Q: What does DFT-r2SCAN give for silver indium sulfide in R-3m?
A: The proportion of the positive part of the thermal expansion coefficient α at room temperature cancelled by phonons with Grüneisen parameter γ < 0, from the r2SCAN functional is 0.00 %.